Ce2O3, (0001) film, about 12 Å thick, with S for the outermost O by PBEsol => net magnetic moment 0.37 μB/atom
trigonal N₂SiW (No. 156), (112̄0) slab, 8.7 Å film by PBE => density of states within about 0.2 eV of the Fermi level 0.106 states/eV per atom
triclinic HfO₈Si₂Sn (No. 1) by r2SCAN+rVV10 (remark: doubtful: it includes the strain energy of another functional's geometry) => formation energy -2.75 eV/atom
monoclinic MoSe₄Sn (No. 11) by PBE+D3(BJ) => density of states within about 0.4 eV of the Fermi level 0.354 states/eV per atom
hexagonal B₄NP₃ (No. 186) by PBE+D3(BJ) => calculated band gap 0.76 eV
trigonal HfN₂Ti (No. 156), hafnium-site zirconium (Zr_Hf) (site 2 of 3), 1 in 12 by PET-OMAD-S (machine-learned potential) => substitution energy -0.04 eV
cubic Na₈S₃Se (No. 221) by PBEsol => volume 23.5 Å³/atom
1T-titanium diselenide by PBE+D3(BJ) => formation energy -1.12 eV/atom
trigonal S₃TaTeW (No. 156), sulfur-site chlorine (Cl_S) (site 3 of 3), 8.33% Cl by optB86b-vdW => density of states within about 0.4 eV of the Fermi level 0.310 states/eV per atom
rhombohedral Sb₂SiZn (No. 160), zinc-site gallium (Ga_Zn), 1 in 7 by PBE+D3(BJ) => substitution energy -0.15 eV
monoclinic Pb₃Se₂SnTe₂ (No. 12) by vdW-DF-C09 => calculated band gap 0.28 eV
monoclinic MnSSe (No. 10), 2D form, 1 layer by LDA => calculated band gap 0.00 eV
rocksalt manganese(II) oxide (No. 225), (110) slab, 7.9 Å film by PBE (remark: not the ground state) => work function 3.38 eV
monoclinic AsBeGeP (No. 6), neutral germanium self-interstitial (Geᵢ), 32-atom cell, from the pure elements by rSCAN (remark: doubtful: it includes the strain energy of another functional's geometry) => formation energy 3.39 eV
orthorhombic HfPtS₂Se₂ (No. 44), (110) slab, 10.6 Å film by RPBE (remark: doubtful: it includes the strain energy of another functional's geometry) => surface energy 0.37 J/m2
monoclinic Al₆NbTa (No. 12), (010) slab, 9.6 Å film by PBE => work function 4.07 eV
rhombohedral Al₉Ba₃Sr₂ (No. 160) by PBE+D3 (remark: doubtful: it includes the strain energy of another functional's geometry) => formation energy -0.26 eV/atom
monoclinic As₂Ga₆In₆P₉Sb (No. 6) by PBE+D3(BJ) (remark: doubtful: it includes the strain energy of another functional's geometry) => energy of mixing from In2Ga2P3As and In2Ga2P3Sb in the Pmm2 structure 2.230 meV/atom
γ-titanium aluminide (No. 123), (110) slab, 16.0 Å film by WC (remark: doubtful: it includes the strain energy of another functional's geometry) => surface energy 1.80 J/m2
TiNiSi2 (P4/mmm), neutral Si vacancy (site 2 of 2), 32-atom cell, from the pure elements by LDA (remark: doubtful: it includes the strain energy of another functional's geometry) => formation energy -0.85 eV
rhombohedral AlInSb₂ (No. 160) by PBEsol => volume 31.9 Å³/atom
tetragonal Al₃CuRu (No. 107), aluminum-site tin (Sn_Al) (next to 2 Al, 4 Cu and 4 Ru), 1 in 15 by optB88-vdW (remark: doubtful) => density of states within about 0.4 eV of the Fermi level 0.353 states/eV per atom
hexagonal C₃NNb₄ (No. 187), niobium-site tungsten (W_Nb) (next to 6 C), 25% W by r2SCAN => lattice constant a 5.985 Å, lattice constant c 2.858 Å, mean distance from the doped site to its 6 nearest neighbours 2.211 Å, change in volume per atom -2.647 %
trigonal mercuric oxide (No. 154), under -0.75% of biaxial strain in the (0001) plane by PBE+D3(BJ) => lattice constant a 3.622 Å, lattice constant c 8.863 Å; vs lab value: unstrained HgO (trigonal, P3121): a = 3.577, c = 8.681 Å
wurtzite BP (P63mc), (10-10) surface, 11.0 Å film by WC => electron affinity 4.27 eV
HfPtS4 (P2/m) by PET-MAD-S 1.6+D3(BJ) (machine-learned potential) => volume 20.5 Å³/atom
CsICl2 (R-3m) by PBE+D3(BJ) => calculated smallest direct gap 2.394 eV
Ba4CdSnAs4 (Cm) by PBE0 (remark: doubtful: the step to a band edge, which was taken from another method's bands, may not hold here) => calculated band gap 0.95 eV
indium bismuthide, (100)-oriented film, about 12 Å thick by PBE (remark: doubtful) => density of states within about 0.2 eV of the Fermi level 0.567 states/eV per atom
rhombohedral SSb₂Te₂ (No. 160), 2D form, 2 layers by HSE06@PBE (remark: doubtful) => electron affinity 5.16 eV
monoclinic HfO2 (P21/c), Cu substituting for Hf, 12.5% Cu by PBEsol => net spin moment of the cell 1 μB, largest spin moment on one atom 0.384 μB
B1 aluminum nitride, (110) slab, 4.3 Å film by PBEsol => work function 4.43 eV; vs lab value: AlN (P63mc): work function = 4.7 eV